When the aqueous scission of the germanium–oxygen bond in GeH2(SiH3)-OH (a molecular model for SiGe) by HF in the presence of H3O⁺ (3 further explicit waters, etchant at 1 mol/L, its parts already together, associative path) is calculated with r²SCAN-D4/SMD//B3LYP-D4 (remark: this method missed its lab check; rough, as its top isn't a saddle), the Gibbs free energy barrier at 25 °C (largest rise from the reactants or any preceding minimum) is 34.9 kJ/mol and the log10 of the reaction rate per bond in 1/s from the Eyring equation at 25 °C with the preassociated etchant complex at 1 M is 6.7.